Computed values

## an isolated pair of neutral Ge and Bi atoms, lowest electronic state found, relative to the separate atoms
scalar-relativistic LDA results
remark: not checked against measurements
E<sub>int</sub> at R = 0.8 Å: 588.1 eV
E<sub>int</sub> at R = 0.9 Å: 359.2 eV
E<sub>int</sub> at R = 1 Å: 221.3 eV

## mixed H/I-terminated Si(100)-(2×1), made from the one-H-per-dimer-atom surface by replacing 6.8 H per nm² with I, removal of one surface atom as SiI(g), surface area of 1.18 nm² per cell
r2SCAN+rVV10 results
remark: not checked against measurements; an upper bound
removal energy at the easiest site found, with any ligands taken from the surface: 5.55 eV

## Gd- and Nb-codoped o-ZrO<sub>2</sub> (Pca2₁), Gd at 3.12% and Nb at 3.12% of the cation sublattice, fully relaxed, one Zr<sub>30</sub>GdNbO<sub>64</sub> special quasirandom structure (SQS), single-domain, x_1 along the long axis and x_3 along P, with P referenced to fluorite
PBEsol results
remark: not checked against measurements
elastic modulus C44: 80 GPa
elastic modulus C55: 82 GPa
elastic modulus C66: 118 GPa

## the gas-phase dissociation SiHMeCl → SiMeCl + H
CCSD(T)//ωB97X-D3(BJ) results
remark: not checked against measurements
bond dissociation energy at 0 K: 2.41 eV

## HF attack on a TaO(OH)<sub>2</sub>-OTaO(OH)<sub>2</sub> cluster representing Ta<sub>2</sub>O<sub>5</sub> with Ta–O bond rupture in aqueous medium, microsolvated by 3 extra waters, 1 mol/L etchant, metal binds the entering ligand first
B3LYP-D4/C-PCM results
remark: this method missed its lab check; the metal has fewer neighbors than in many solids, so may react far more easily than its film; the metal may hold too few waters; ωB97M-V's barriers on metals are below measured ones; forms with a further bridge, which can be much lower, were left out
rise in G at 25 °C evaluated between the same two points as the ωB97M-V barrier: 83.6 kJ mol⁻¹

## clean Mo(110) vs. amorphous SiO<sub>2</sub> with 4.1 OH/nm², initial uptake of HfCl4 after the inhibitor butanal (100 Pa; a layer with a one-molecule gap in each cell wherever it stays), precursor partial pressure 10 Pa
transition-state theory on rev-vdW-DF2//r2SCAN+rVV10 (no better than guessing on published processes) results
remark: this method missed its lab check on sticking probabilities; first steps on ideal surfaces, not a film's selectivity; one patch of a glass that a learned potential made; the limits are for a further step that takes 1 s or no time; the slab has a lower form; this approach missed its lab check on selectivity; uptake on Mo(110) may be too high
lower bound on log10 of the ratio of uptake rates, Mo(110) to SiO<sub>2</sub>, at 150 °C: -13.8
lower bound on log10 of the ratio of uptake rates, Mo(110) to SiO<sub>2</sub>, at 250 °C: -14.1
lower bound on log10 of the ratio of uptake rates, Mo(110) to SiO<sub>2</sub>, at 350 °C: -13.9
upper limit of log10 of the uptake rate on Mo(110) over that on SiO<sub>2</sub> at 150 °C: -9.5
upper limit of log10 of the uptake rate on Mo(110) over that on SiO<sub>2</sub> at 250 °C: -8.0
upper limit of log10 of the uptake rate on Mo(110) over that on SiO<sub>2</sub> at 350 °C: -6.7

## interstitial H at the Σ9 (221)[1-10] symmetric tilt grain boundary in fluorite CoSi2, one solute atom per 1.27 nm²
RPBE results
remark: not checked against measurements
segregation energy at the most stable site, relative to an interstitial site in bulk CoSi<sub>2</sub> (negative = favourable): -0.63 eV

## (Ga, W) co-doped rutile TiO<sub>2</sub> with 2 Ga and 1 W on Ti sites in 8 formula units, energetically most favorable arrangement found, stress-free (C2), referred to the ideal rutile cell with a ≤ b
PBEsol results
remark: not checked against measurements; functionals disagree on whether it's polar; the cell is polar, so this may be a frozen ferroelectric's response; undoped rutile TiO2 comes out much too soft; includes local shifts around the defects
ionic dipole moment per unit volume from formal charges: 6.4 μC/cm²